K2YSbS4 in P2/m, neutral Y-on-K antisite (site 1 of 2), 32-atom cell
functional: DFT-LDA
remark: doubtful: the moment doesn't fit the electron count, so bands are partly filled on this k-mesh
total spin moment ms of the cell: 0.578 Bohr magnetons
highest spin magnetic moment among all atomic sites: 0.131 Bohr magnetons

GaIn5S3Se3 in P3m1, Ga-site Si (SiGa), 1 in 4
functional: rVV10
remark: doubtful
total spin moment ms of the cell: 0.134 Bohr magnetons
highest spin magnetic moment among all atomic sites: 0.015 Bohr magnetons

trirutile O6Ta2V, O-site C (C_{O}) (site 1 of 2), 1 in 24
functional: OFR2
remark: not the ground state
total spin moment ms of the cell: 9.999 Bohr magnetons
highest spin magnetic moment among all atomic sites: 2.247 Bohr magnetons

B8 magnesium telluride, Mg-site Ta (TaMg), 1 in 36
functional: r²SCAN
total spin moment ms of the cell: 3 Bohr magnetons
highest spin magnetic moment among all atomic sites: 1.963 Bohr magnetons

ScAgTiS4 in Imma, Sb substituting for Ti, 1 in 4
functional: B3LYP
remark: doubtful: a missing or small moment may come from starting with too little spin, or none
total spin moment ms of the cell: 0.000 Bohr magnetons
highest spin magnetic moment among all atomic sites: 0.000 Bohr magnetons

As4Ga2In3Sb in R3m, Ga-site Hg (HgGa) (site 2 of 2), 1 in 8
functional: SCAN+rVV10
remark: doubtful: the moment doesn't fit the electron count, so bands are partly filled on this k-mesh
total spin moment ms of the cell: 0.632 Bohr magnetons
highest spin magnetic moment among all atomic sites: 0.060 Bohr magnetons

Br2F3Tl5 in C2/m, Br-site S (SBr), 16.7% S
functional: DFT-LDA
remark: doubtful: the moment doesn't fit the electron count, so bands are partly filled on this k-mesh
total spin moment ms of the cell: 0.656 Bohr magnetons
highest spin magnetic moment among all atomic sites: 0.149 Bohr magnetons

BaMnO6Pt in P312, neutral vacancy on the Ba sublattice (VBa), 54-atom cell
functional: r2SCAN+rVV10
total spin moment ms of the cell: 4 Bohr magnetons
highest spin magnetic moment among all atomic sites: 2.344 Bohr magnetons